Calculated properties

Compound; Symmetry; System; Method; Remark; Result
ZrTe2(010) surface; C2/m; 3.9 Å thin film; DFT-HSE06; doubtful: this k-mesh is coarse for a metal; valence band maximum below the vacuum level 5.37 eV
pseudo-scheelite CsO4I(001) surface; -; 21.6 Å thin film; WC; -; conduction band minimum below the vacuum level 3.85 eV
Ru2Rh3Co5; P3m1; -; DFT-HSE06; -; "electronic DOS in a window of about ±0.4 eV centered on the Fermi energy 0.575 states/eV per atom; spin polarization near EF -6.22 %; highest spin magnetic moment among all atomic sites 2.314 Bohr magnetons"
NbO; Pm-3m; Rh substituting for Nb, 16.7% Rh; DFT-PBEsol; -; electronic DOS in a window of about ±0.4 eV centered on the Fermi energy 0.380 states/eV per atom
TiNi3Zn2(101) surface; P4/mmm; 10.5 Å thin film; DFT-PBEsol; -; electron work function 4.39 eV
Sc5Ru4Au(110) surface; P4/mmm; 9.1 Å thin film; HSE12; -; computed electronic band gap 0.00 eV
TiVS3; P2_1/m; -; DFT-r2SCAN; -; electronic DOS in a window of about ±0.4 eV centered on the Fermi energy 0.637 states/eV per atom
Ru5PdGa6; Immm; (001) surface, 12.7 Å film; DFT-PBEsol; -; surface energy σ 2.00 J m-2
Ni5As; C2/m; Zn at the As position, substitution level 1/6; N12; doubtful: it includes the strain energy of another functional's geometry; ΔE_sub 1.46 eV
Ag2ZnSiTe4; I-4; Bi at the Si position, substitution level 1/5; r2SCAN+D4; -; "total spin magnetic moment of the cell 0.996 Bohr magnetons; highest spin magnetic moment among all atomic sites 0.111 Bohr magnetons"
Ti6ZnAs2; P31m; neutral Ti-on-Zn antisite defect, 54-atom supercell; HSE12; -; electronic DOS in a window of about ±0.4 eV centered on the Fermi energy 0.456 states/eV per atom
Co3Ag4Cu5; P3m1; Cd at the Cu position (site 2 of 5), 20% Cd-doped; DFT (LDA); -; "electronic DOS in a window of about ±0.4 eV centered on the Fermi energy 0.620 states/eV per atom; spin polarization near EF -49.31 %; highest spin magnetic moment among all atomic sites 1.647 Bohr magnetons"
La2IrRhB2N2; P-4m2; -; DFT-PBEsol; -; computed electronic band gap 0.00 eV
ThCr2Si2-type SrCo2Si2; -; neutral Si-on-Co antisite defect, 25-atom supercell; GAM; doubtful: it relaxed to a cell whose proportions differ from the given one's by over 8%; electronic DOS in a window of about ±0.4 eV centered on the Fermi energy 0.660 states/eV per atom
Y4FeZn3; P4/mmm; Mg at the Zn position (14-fold site), substitution level 1/12; DFT-HSE06; doubtful: the cell isn't fully relaxed; "electronic DOS in a window of about ±0.4 eV centered on the Fermi energy 0.620 states/eV per atom; spin polarization near EF -1.31 %; total spin magnetic moment of the cell 7.048 Bohr magnetons; highest spin magnetic moment among all atomic sites 3.369 Bohr magnetons"
AuCu2SiS4; I-42m; -; r2SCAN+SOC; -; electronic DOS in a window of about ±0.2 eV centered on the Fermi energy 0.653 states/eV per atom
PdSiS3; C2/m; Fe at the Pd position, substitution level 1/6; v2-sregTM; -; computed E_LUMO − E_HOMO 0.290 eV
MgCo6AsP3; P-6m2; Ir at the Co position (4-fold site), substitution level 1/18; DFT-PBEsol; -; ΔE_sub 0.58 eV
Sc2TiRu3Si3(010) surface; Amm2; 11.6 Å thin film; rev-vdW-DF2; doubtful: it includes the strain energy of another functional's geometry; surface energy σ 2.41 J m-2
InAl3P3As; Pm; -; PBEsol+D3(BJ); -; hole conductivity effective mass (directional harmonic mean) 0.355 m₀
Sr3TiAl2O9; P-3m1; neutral Sr vacancy (site 2 of 2), relative to the pure elements, supercell of 45 atoms; r2SCAN+rVV10; doubtful: it includes the strain energy of another functional's geometry; energy of formation 10.44 eV
Ti2IrO5; C2/m; neutral Ti vacancy (site 2 of 2), relative to the pure elements, supercell of 48 atoms; DFT-PBEsol; -; energy of formation 2.74 eV
Ta2Rh2GaAl; Amm2; -; DFT-r2SCAN; -; average volume per atom 15.1 A^3/atom
Sn3Si3N8; Imm2; -; DFT-HSE06; -; bulk modulus B0 245 GPa
NiAg2Cu4(100) surface; I4mm; 4.1 Å thin film; DFT (LDA); -; highest spin magnetic moment among all atomic sites 0.567 Bohr magnetons
TaV2Si6; C222; -; BEEF-vdW; -; electronic DOS in a window of about ±0.4 eV centered on the Fermi energy 0.407 states/eV per atom
K2NiF4-type Ca2SiO4(100) surface; I4/mmm; 3.6 Å thin film; r2SCAN+D3(BJ); -; computed electronic band gap 3.41 eV
CdHg2Zn2Se5(100) surface; I-4m2; 8.3 Å thin film; DFT-r2SCAN; -; surface energy σ 0.28 J m-2
CaCoS2O8; C2/m; neutral H interstitial, 36-atom cell; r2SCAN0; doubtful; computed largest Eg near the Fermi energy 3.155 eV
AgAuTe; C2/m; S at the Te position, 12.5% S-doped; WC; -; electronic DOS in a window of about ±0.4 eV centered on the Fermi energy 0.206 states/eV per atom
Ti2MnFeRh2Al2; P-4m2; neutral Mn-on-Ti antisite defect, relative to the pure elements, supercell of 32 atoms; DFT-PBEsol; doubtful: the run may have ended in a false, metastable or unconverged electronic or spin state; energy of formation 1.41 eV
CsMnAs; P4/nmm; -; DFT (LDA); -; highest spin magnetic moment among all atomic sites 3.154 Bohr magnetons